Calculated properties

When Au2AgGa [Pmc21] is calculated with r2SCAN meta-GGA, the ΔE_f is -0.1 eV per atom.